First-principles data

compound	space group	case	functional	remark	result
pristine (1̄11) facet of m-HfO₂	-	C atom (bonded to 3 H and N; C-N 1.46 Å) of intact adsorbed Zr(NMe2)4, coverage 0.76 per nm²	HSE06 ΔSCF on r²SCAN+rVV10 geometries	its lab check passed, but had no case like this	BE(C 1s) relative to E_vac of the surface prior to adsorption (single-line experimental calibration) 290.90 eV
MFM capacitor of tetragonal (P4mm) KNbO₃ (001) with its TiN(001) top and bottom electrodes shorted	-	16 cation planes thick, ending in NbO2 below and KO above, rock-salt TiN strained to fit the film, started as one domain, polarized away from the top interface, planes counted from the interface that the polarization points away from	r²SCAN+rVV10	not checked against measurements; the electrode is strained by up to 6.0%	out-of-plane polar offset Δz(cation–anion) at cation plane 1 0.42 Å; out-of-plane polar offset Δz(cation–anion) at cation plane 2 0.21 Å; out-of-plane polar offset Δz(cation–anion) at cation plane 3 0.15 Å; out-of-plane polar offset Δz(cation–anion) at cation plane 4 0.19 Å; out-of-plane polar offset Δz(cation–anion) at cation plane 5 0.11 Å; out-of-plane polar offset Δz(cation–anion) at cation plane 6 0.17 Å
amorphous In-Ga-O with In:Ga = 1:5	-	O atom (bonded to 4 Ga at 1.88 to 2.17 Å), defect-free, quenched sample 5	r2SCAN	such values missed their lab check; a learned potential made the glass	¹⁷O quadrupole coupling C_Q (eQV_zz/h) -2.02 MHz; η_Q 0.82
product complex of the gas-phase protolysis Rh(CH2CHCHCH2)Cp + HCl → Rh(CH2CHCHCH2)Cl + CpH	-	singlet	PBE0-D3(BJ)//ωB97X-D3(BJ)	not checked against measurements	relative enthalpy ΔH at 298 K (isolated reactants taken as zero) -9.6 kJ/mol
(101)-oriented alpha-cristobalite SiO₂ with 4.9 Q3 Si-OH surface sites per nm²	-	band of the Si-O stretch of OH bonded to Si (mixed with the bend of OH bonded to Si; motion of the slab's own bonds; 5 modes per cell) at the reacting site before the step O-H* + Hf(NEtMe)4 → O-Hf(NEtMe)3* + HNEtMe, 1.6 nm² cell	PBEsol	not checked against measurements; rough, from few k-points	integrated IR absorption intensity per cell, summed over both in-plane polarisations 610 km/mol
CHCCHCHCHCCH* + O* → CHCCHCHCHCC* + OH* on Rh(100)	-	-	harmonic transition-state theory on optB88-vdW//rev-vdW-DF2	the same calculation in rev-vdW-DF2 missed its lab check on barriers	log10 k_fwd (s⁻¹ per site, unit coverages) at 200 °C -0.6; log10 k_fwd (s⁻¹ per site, unit coverages) at 300 °C 1.8; log10 k_fwd (s⁻¹ per site, unit coverages) at 400 °C 3.4; log10 k_b (s⁻¹ per site, unit coverages) at 300 °C 3.9
bare rutile TiO2(110)	-	surface O atom (bonded to H and 2 Ti; level with the adsorbate-free surface's top heavy atom) beside reacted acetylacetone (enol) (split into C5H7O2 (on Ti) and H (on O)), coverage 0.87 per nm²	PBEsol ΔSCF on r²SCAN+rVV10 geometries	other products may be lower	BE(O 1s) relative to E_vac of the surface prior to adsorption (single-line experimental calibration) 537.22 eV; O 1s binding energy shift relative to the substrate peak 1.10 eV
β-Si₃N₄(0001) (NH₂: 6.0/nm², NH: 6.0/nm²)	-	reaction N-H* + Ta(OEt)5 → N-Ta(OEt)4* + EtOH (first ligand exchange), 1.50 nm² cell	rev-vdW-DF2//r²SCAN+rVV10	r2SCAN+rVV10 missed its lab check on barriers	transition-state energy above the adsorbed reactants 0.79 eV; E(TS) − E(separated reactants) -0.42 eV; activation barrier for the reverse reaction, starting from the adsorbed products 0.15 eV; overall ΔE‡ including the desorption step (greatest rise from any state to any that follows it) 1.11 eV
symmetrically dimerized bare diamond(100)(2×1) surface	-	C atom (in C2H6ClSi; bonded to 3 H and Si; one of 2 alike) of reacted SiMe3Cl (split into C2H6ClSi (on C) and CH3 (on C)), coverage 0.99 per nm²	r²SCAN ΔSCF on r²SCAN+rVV10 geometries	not checked against measurements; other products may be lower	C 1s photoelectron line shift in binding energy, with C coordinated to 3 H and one Si in TMCS vapor set to zero -0.72 eV; ground-state (initial-state) contribution to the C 1s binding-energy shift relative to C bonded to 3 H and Si in gaseous SiMe3Cl 0.83 eV; final-state contribution to the C 1s core-level shift vs. C bonded to 3 H and Si in gas-phase SiMe3Cl -1.55 eV
diamond cubic Si	-	complex formed by a substitutional zinc atom and a substitutional tin atom (Zn_Si–Sn_Si), net spin 0 μB at charge 0 and 1 μB at charge -1	r²SCAN + one-dimensional multiphonon theory with HSE06 coupling	other routes probably dominate; such values missed their lab check badly, and real capture can be far faster	direct multiphonon-emission cross section for conduction-band electron capture at room temperature, q = 0 3e-21 cm²
TiAl₃	I4/mmm	vacancy-mediated scandium diffusion, on Al's site, paired with a vacancy of Al	RPBE on r²SCAN geometries	not checked against measurements; the host rearranges differently round the pair and the lone vacancy; in the lowest pair an atom of Ti has filled the Al vacancy and left its own site empty	impurity–vacancy binding energy (positive if attractive) 0.73 eV
amorphous In-Ga-O with In:Ga = 1:1	-	O atom (bonded to 3 In and 1 Ga; to 2 In and 1 Ga without the defect; 2.68 Å from the defect) at interstitial H (charge -1; as H on metal; nearest metals Ga at 1.5 Å, In at 2.3 Å, Ga at 3.2 Å, In at 3.3 Å and Ga at 3.3 Å)	r2SCAN	such values missed their lab check; a learned potential made the glass; usually not the lowest form at this charge	¹⁷O quadrupole coupling C_Q (eQV_zz/h) -2.69 MHz; η_Q 0.22
Ni₂Al₃(101̄1) (Al termination) with an adlayer of N,N'-dimethylacetamidinate	-	1.93 nm² cell, Me-amd: N,N'-dimethylacetamidinate	r²SCAN+rVV10//rev-vdW-DF2	not checked against measurements	adlayer energy of formation normalized per adsorbate, 3.6 adsorbates per nm², reference gases CH₄, NH₃ and H₂ 2.86 eV
H at the Σ3(112)[11̄0] symmetric tilt GB in fcc Al	-	interstitial, 5.12 solute atoms per nm²	r2SCAN	the solute changed the boundary's structure	d_min(H-Al) 1.77 Å; expansion normal to the boundary relative to the clean boundary 0.01 Å
(2×1) Si₀.₅Ge₀.₅(100) with one hydrogen atom chemisorbed on each atom of the surface dimers	-	etch step (*Ge)(*Si)(*SiH)Ge(OH) + H2O(g) + H2O(g) → (*Ge)(*SiH)Ge(OH)2 + *SiH + H2O(g) (H2O breaking the Ge-Si back bond, with a second H2O as the proton's relay), at the Ge that starts bonded to O at 1.81, Si at 2.40, Si at 2.48 and Ge at 2.45 Å, whose 2.40 Å bond breaks, 1.22 nm² cell	r²SCAN+rVV10	one random arrangement of the alloy	lower limit of the transition-state imaginary vibrational frequency 1017 cm^-1
H transfer from adsorbed CH₃CH₂OH to the surface, leaving adsorbed CH₃CH₂O, on Ru(0001) already bearing 1.9 MeCp ligands per square nanometer	-	1.59 nm² cell	harmonic transition-state theory on rev-vdW-DF2	this method missed its lab check on clean surfaces' barriers; any barrier to entering the layer is left out	log₁₀ of the reaction probability per gas-surface collision at 300 °C, without blocking by the layer -0.6